DFT results

Si3GeS4 (Cm)
functional: DFT (LDA)
remark: doubtful: it includes the strain energy of another functional's geometry
energy of mixing ΔE_mix (reference states: SiS and GeS, both in space group Cmc21): 1.359 meV per atom

SiGeS2 (Cm)
functional: SevenNet-l3i5 (machine-learned potential)
remark: doubtful: it includes the strain energy of another functional's geometry
energy of mixing ΔE_mix (reference states: SiS and GeS, both in space group Cmc21): 17.09 meV per atom